First-principles data

| compound | space group | functional | bulk modulus [GPa] |
|---|---|---|---|
| tetragonal Cd4ZnTe5 | I-4m2 | PET-OMAD-S (machine-learned potential) | 41 |
| tetragonal LiZnSbO4 | I-4 | DFT-PBEsol | 45 |